Calculated properties

| Formula | Space group | System | Method | Result |
|---|---|---|---|---|
| SrMgCuSb2 | P3m1 | - | DFT (LDA) | density of states within about 0.2 eV of the Fermi level 0.446 states/eV per atom |
| NbP | I41md | -4.5% biaxial strain in (100), no Poisson relaxation | PET-MAD-S 1.6+D3(BJ) (machine-learned potential) | lowest optical phonon at the zone centre (negative if imaginary) 201.2 cm⁻¹ |